Computed values

* beryllium aluminium oxide (space group No. 51): r2SCAN net magnetization 0.00 μB/atom
* AlSi₁₂C₁₂NH (space group No. 164): r2SCAN+rVV10 net magnetization 0.00 μB/atom